Simulation summary

At the PET-OMat-S+D3(BJ) (machine-learned potential) level, In4AlGa3S2Se6 (space group P3m1) shows a max. Γ phonon freq. (computed cell) of 365.7 1/cm.
According to PBE, ordered Sn0.375Si0.625 (space group P1) has an atomic volume of 25.9 A^3/atom.
At the PBE level, a Sr2H3I(11-20) slab (space group P-3m1) (6.4 Å thick) shows a z_max − z_min of the slab's atomic positions of 4.747 angstrom and a minimum distance between any two atoms of 2.276 angstrom.
At the LDA+U level, a nanosheet of FeOCl (space group Pmmn) (2-layer) shows a largest local magnetic moment (spin contribution) of 4.088 μB.
According to PBEsol, Y2InGaO6 (space group R3) has a density ρ of 5.983 g/cm³, a mean nearest-neighbor separation of 2.077 angstrom, a unit cell dimension a of 5.494 angstrom, a unit-cell edge length c of 14.60 angstrom, a mean interatomic distance between indium and its 6 nearest neighbouring atoms of 2.224 angstrom and a mean interatomic distance between gallium and its 6 nearest neighbouring atoms of 2.042 angstrom.
At the r²SCAN+rVV10 level, a sheet of Sn2SSe (space group Amm2) (1 layer) shows a mh* (harmonic average over directions) of 0.151 m₀.
At the PW91 level, a rock-salt TlBr(110) slab (13.9 Å thick) (remark: doubtful: it includes the strain energy of another functional's geometry) shows a surface formation energy of 0.12 J m⁻².
At the LDA (VWN) level, SnSiTe (space group P4/nmm) shows an electronic DOS in a window of about ±0.2 eV centered on the Fermi energy of 0.474 states/eV per atom.
At the LDA level, a nanosheet of TiSnSe4 (space group P2/m) (2-layer) shows an electronic DOS in a window of about ±0.2 eV centered on the Fermi energy of 0.234 states/eV per atom.
According to PBE, a nanosheet of ZrSeTe (space group R3m) (3-layer) has an electron affinity of 5.22 eV.
According to r2SCAN, an Ag2In3(0001) slab (space group P-3m1) (5.8 Å thick) (remark: doubtful) has an electron work function of 4.12 eV.
At the PBEsol level, Sn substituting for Al (next to 3 Rh) in CoRhAl6 (space group P-6m2) (substitution level 1/24) shows an electronic DOS in a window of about ±0.4 eV centered on the Fermi energy of 0.270 states/eV per atom.
According to PBE, a rutile MgF2(101) slab (5.2 Å thick) has an ionisation energy of 8.43 eV.
According to PBEsol, MoP2 (space group C2/m) has a minimum distance between any two atoms of 2.200 angstrom.
According to PET-OMat-S (machine-learned potential), Li3N (space group P6/mmm) has a heat of formation of -0.43 eV/atom. In experiments on it, the formation enthalpy is -164 kJ/mol.
According to PET-OMAD-S+D3(BJ) (machine-learned potential), MgCd2Cl6 (space group P-31m) has an atomic volume of 22.5 A^3/atom.